MgCu₂Ga₄ (C2/m) by r²SCAN (remark: elastically unstable) → elastic constant (C44) -2.9 GPa, elastic constant (C55) 25.3 GPa, elastic constant (C66) 14.7 GPa, elastic constant (C15) -13.2 GPa, elastic constant (C25) 8.6 GPa, elastic constant (C35) -13.6 GPa
K₂GaSbBr₆ (R3) by r²SCAN+rVV10 → formation energy -1.16 eV per atom
MgNbRh2 (I4/mmm) by r²SCAN → interband ε2 (0.5 eV) 36, interband ε2 (0.75 eV) 33, interband ε2 (1 eV) 27, interband ε2 (1.25 eV) 27, interband ε2 (1.5 eV) 29, interband ε2 (2 eV) 24
Li₂CaCeF₈ (I4̄) by r²SCAN + spin-orbit coupling → valence spin splitting 41 meV, conduction spin splitting 8 meV
La₃CdFe₄O₁₂ (Pm) by r²SCAN+U → magnetic moment 0.00 μB per atom
Bi₂BrF₅ (Immm) by r²SCAN → electron effective mass 0.47 electron masses
RbGaH2 (Pnma) by r²SCAN → electron density of states mass 0.73 m_e, effective density of conduction states at 300 K 1.6e+19 per cm³, distance to the next conduction band 0.00 eV, hole mass 0.28 m_e, hole density of states mass 1.2 m_e, effective density of valence states at 300 K 3.4e+19 per cm³
Ti₂TaAl (P4/mmm) by r²SCAN → formation energy -0.23 eV per atom